First-principles data

With r2SCAN, we obtain for Ti8C4N3 (C2/m) a plasma frequency of 3.55 eV, a rms Fermi velocity of 4.17 ×10⁵ m/s, a resistivity times mean free path of 17.7 ×10⁻¹⁶ Ω m², a lowest plasma frequency of 3.31 eV, a highest plasma frequency of 3.85 eV and a resistivity times mean free path along best axis of 15.9 ×10⁻¹⁶ Ω m².
With r2SCAN+rVV10, we obtain for (O2)PtF6 (R-3) a plasma frequency of 0.43 eV, a rms Fermi velocity of 0.56 ×10⁵ m/s, a resistivity times mean free path of 173 ×10⁻¹⁶ Ω m², a lowest plasma frequency of 0.28 eV, a highest plasma frequency of 0.63 eV and a resistivity times mean free path along best axis of 88.6 ×10⁻¹⁶ Ω m².